Q: What does r2SCAN+rVV10 give for P21/c HfO₂ with 3.12% of the cations replaced by Sr, charge-balanced by O vacancies at 1.56% site concentration (clamped to the polar phase's (111) plane at +3% biaxial strain, in its own lowest orientation, one quasi-random Hf31SrO63 cell)?
A: The average AIM (Bader) charge of Sr is 1.59 e, the average AIM (Bader) charge of Hf is 2.72 e and the average AIM (Bader) charge of O is -1.36 e.

Task: estimate the CCSD(T)//ωB97X-D3(BJ) result for the gas-phase dissociative ionization e⁻ + TeI4 → TeI3 + I⁺ + 2 e⁻ (remark: not checked against measurements).
Answer: thermochemical threshold at 0 K 11.27 eV

Task: estimate the ωB97M-V//ωB97X-D3(BJ) result for CO elimination from gaseous W(CO)₂(N₂)⁺ yielding W(CO)(N₂)⁺ (remark: not checked against measurements; unsure, as CCSD(T) disagrees).
Answer: energy change on dissociation at 0 K 1.63 eV

Q: What does B2GP-PLYP-D3(BJ)//ωB97X-D3(BJ) give for the gas-phase dissociation SiEtCl2 → SiCl2 + C2H5 (remark: not checked against measurements)?
A: The bond dissociation energy at 0 K is 1.91 eV.

Task: estimate the RPBE//rev-vdW-DF2 result for the reaction HCl* → Cl* + H* on Al/Sc-terminated Al3Sc(111) precovered with 8.6 Cl per nm² (1.16 nm² cell) (remark: not checked against measurements).
Answer: reaction energy at infinite separation of the adsorbed species -0.82 eV

Task: estimate the ωB97M(2)//PBE0-D3(BJ) result for the gas-phase reaction Cu(hfac)(NH3) → Cu(hfac) + NH3 (hfac: hexafluoroacetylacetonato) (remark: this method missed its lab check).
Answer: bond-breaking enthalpy at 298 K 146.1 kJ/mol

Task: estimate the HSE06 + Boltzmann transport with a constant mean free path result for intermetallic ScAuAl (P-62c, No. 190) (r2SCAN structure) (remark: not checked against measurements).
Answer: three-axis average of the transverse orbital MR at a field-mean free path product of 100 T nm 3.4 %, three-axis average of the transverse orbital MR at a field-mean free path product of 1000 T nm 38 %, longitudinal orbital magnetoresistance Δρ/ρ at Bℓ = 100 T nm, averaged over three axes 0.85 % and longitudinal orbital magnetoresistance Δρ/ρ at Bℓ = 1000 T nm, averaged over three axes 6.8 %

Task: estimate the transition-state theory on optB88-vdW//r2SCAN+rVV10 result for HfCl4 adsorbed on amorphous SiO₂ with 4.1×10¹⁴ OH/cm² (1.45 nm² cell) (remark: not checked against measurements; one patch of a glass that a learned potential made; the slab has a lower form).
Answer: k_B T² d ln k_des/dT for molecular desorption at 250 °C 1.16 eV, log10 k_des (k_des in s⁻¹) for desorption of the intact molecule at 150 °C 3.5, log10 k_des (k_des in s⁻¹) for desorption of the intact molecule at 250 °C 6.2, log10 k_des (k_des in s⁻¹) for desorption of the intact molecule at 350 °C 8.0 and log10 k_des (k_des in s⁻¹) for desorption of the intact molecule at 450 °C 9.3

Task: estimate the optB88-vdW//rev-vdW-DF2 result for the step in which adsorbed CHCHO and adsorbed O react to give adsorbed CCHO and adsorbed OH on Mo(321) (remark: not checked against measurements).
Answer: reaction energy at infinite separation of the adsorbed species 0.18 eV

Q: What does rev-vdW-DF2//r2SCAN+rVV10 give for the reaction C4H7O* + H2 → butanal + H* at a full inhibitor layer of butanal (bound by butanal → C4H7O* + ½ H2; 3.8 per nm²) on bare Ru(0001) (1.57 nm² cell) (remark: r2SCAN+rVV10 missed its lab check on layers' densities and losses; includes a rearrangement of the surface; the adsorbed molecule has a nearly broken bond)?
A: The transition-state energy relative to the adsorbed state is 0.04 eV.

Q: What does r2SCAN+rVV10 give for rutile TiO₂ with 2 Ti replaced by Sr and 2 oxygen vacancies in a supercell of 8 formula units (lowest arrangement found, stress-free, space group P1) (remark: not checked against measurements; the rutile cell is probably only metastable; the rutile cell is partly reconstructed; functionals give different forms of the rutile cell)?
A: The O character of the VBM is 0.94, the Ti character of the VBM is 0.06, the fractional contribution of titanium to the conduction band edge is 0.93 and the fractional contribution of oxygen to the conduction band edge is 0.06.

Q: What does PBE0-D3(BJ)//ωB97X-D3(BJ) give for the gas-phase ligand exchange TaCl5 + Si2H6 → TaHCl4 + SiH3SiH2Cl (remark: not checked against measurements)?
A: The H(products) − H(reactants) at 298 K is 35.7 kJ/mol.

Task: estimate the r²SCAN result for an O atom (neighbours Ga at 1.80 Å (which has 4 O), Zn at 1.92 Å (4 O), In at 2.16 Å (5 O); 3.18 Å from the defect) at an O vacancy holding one H (charge +1; as H on metal; the missing O was bonded to 2 In, 1 Ga and 1 Zn; nearest metals Ga at 1.8 Å, Zn at 2.0 Å, In at 2.5 Å, In at 3.1 Å and In at 3.7 Å) in amorphous InGaZnO4 of low density (5.24 g/cm³) (remark: such values missed their lab check; a learned potential made the glass).
Answer: ¹⁷O QCC (C_Q) -2.73 MHz and electric field gradient asymmetry parameter 0.76

Task: estimate the CCSD(T)//ωB97X-D3(BJ) result for the gas-phase dissociative electron attachment e⁻ + TiH2Cl2 → TiH2Cl⁻ + Cl (remark: not checked against measurements; some of this molecule's thresholds have a large triples correction).
Answer: thermochemical threshold at 0 K 3.01 eV

Task: estimate the ωB97X-D3(BJ) result for gaseous Ti(NH2)⁺ (triplet, cation of: amidotitanium).
Answer: Hirshfeld charge on Ti 1.08 e, sum of Hirshfeld atomic charges in the amido ligand -0.08 e, Hirshfeld atomic spin population of titanium 1.99 and Hirshfeld spin population ρ_s(amido) 0.01

Task: estimate the PBEsol ΔSCF on r2SCAN+rVV10 geometries result for an I atom (bonded to 3 Ir of the surface; one of 2 alike) of reacted SiH2I2 (split into SiH (on Ir), H (on Ir) and 2 × I (on Ir)) on pristine Ir(111) (coverage 0.98 per nm²) (remark: not checked against measurements; other products may be lower).
Answer: I 3d5/2 binding energy shift relative to I bonded to Si in gas-phase SiH₂I₂ (work function of the adsorbate-free surface added) -1.07 eV

Q: What does HSE06 on r2SCAN geometries give for nickel diffusion by exchange with a vacancy in hafnium nitride HfN (Fm-3m, No. 225) (on N's site, paired with a vacancy of N) (remark: not checked against measurements; a hybrid on so coarse a k-mesh is unreliable in a metal; activation energies built on it missed their lab check)?
A: The migration barrier in all three dimensions is 3.23 eV and the highest transition-state energy among the impurity hops, referenced to the ground-state impurity–vacancy complex is 3.23 eV.

Task: estimate the r2SCAN+rVV10 result for the (10-10) 180° domain wall in wurtzite ZnS (the zigzag inversion boundary IDB*, at -2% biaxial strain across the polar axis).
Answer: mean Zn bond length in the bulk-like region of a domain 2.306 Å, mean bond length of Zn at the wall 2.300 Å and average Zn bond length in the activated state for wall propagation 2.281 Å

Task: estimate the ωB97M-V//r2SCAN+rVV10 result for AlCl₃ on AlN(10-10) capped by one F per surface Al and one H per surface N (coverage 1.08 per nm², intact) (remark: not checked against measurements).
Answer: adsorption energy with respect to 1/2 Al₂Cl₆(g) -0.73 eV

Task: estimate the r2SCAN + Boltzmann transport with a constant mean free path result for the lithium zinc silicide Li₂ZnSi (P6₃/mmc, No. 194) (r2SCAN structure) (remark: not checked against measurements).
Answer: three-axis average of the transverse orbital MR at a field-mean free path product of 100 T nm 2.4 %, three-axis average of the transverse orbital MR at a field-mean free path product of 1000 T nm 54 %, longitudinal orbital magnetoresistance Δρ/ρ at Bℓ = 100 T nm, averaged over three axes 0.22 % and longitudinal orbital magnetoresistance Δρ/ρ at Bℓ = 1000 T nm, averaged over three axes 3.3 %

Q: What does ωB97X-D3(BJ) give for gaseous SeO⁺ (doublet, cation of: selenium monoxide)?
A: The Hirshfeld charge on Se is 0.99 e, the Hirshfeld charge on O is 0.01 e, the Hirshfeld atomic spin population of selenium is 0.66 and the Hirshfeld atomic spin population of oxygen is 0.34.

Q: What does r²SCAN give for substitutional N at the O site in amorphous Ga₂O₃ (at an O site originally bonded to Ga at 1.81 Å, Ga at 1.87 Å, Ga at 1.92 Å, Fermi level at the conduction band minimum, against ½N2 and ½O2) (remark: a learned potential made the glass; not checked against measurements, and a related check on crystals missed; one site in one model)?
A: The formation energy in charge state +1 is 6.37 eV and the formation energy in charge state -1 is 3.42 eV.

Task: estimate the r2SCAN-D4//ωB97X-D3(BJ) result for the gas-phase dissociative electron attachment e⁻ + Cu(acac)2 → Cu(acac) + acac⁻ (acac: acetylacetonato) (remark: not checked against measurements).
Answer: thermochemical threshold at 0 K 0.75 eV

Task: estimate the r²SCAN result for O interstitial at the (0001) I2 stacking fault in Ti (P6₃/mmc, No. 194).
Answer: d_NN(O), lowest-energy fault site 2.065 Å, shortest bond length of O in the bulk-like region away from the fault 2.073 Å and ΔV_rel at a site remote from the fault plane 3.3 Å3